First-principles data

Ti3Pt3SnSi2 in Imm2, #44; DFT (r2SCAN); formation energy: -1.0 eV/atom
1T-titanium disulfide, -1% uniaxial strain along [11-20]; r2SCAN+rVV10; energy relative to the unstrained cell: 1.035 meV/atom; uniaxial stress, positive in tension: -1.468 GPa
TiTa2WN4 in P3m1, #156; PET-OMAD-S (machine-learned potential); volume: 10 Å³/atom
NaLiBe2P2 in P-3m1, #164, on the lattice of NaLiBe2As2; HSE12; theoretical band gap: 2.7 eV
Ta5V3W2Ru2 in I4mm, #107; DFT (PBEsol); formation energy: -0.2 eV/atom
IrPb2 in Fm-3m, #225; hybrid DFT (HSE06); density of states within about 0.4 eV of the Fermi level: 0.383 states/eV per atom; highest zone-centre vibration of the computed cell: 129.1 cm⁻¹
CdHg4Zn3Te8 in P3m1, #156; HSE12s; theoretical band gap: 0.7 eV
LiZrIrGe in F-43m, #216; DFT (r2SCAN); mean electron effective mass: 0.48 m_e